Computed values

1. VTi3C2 (space group R-3m, rhombohedral): GGA-PBEsol volume 12.2 Å³/atom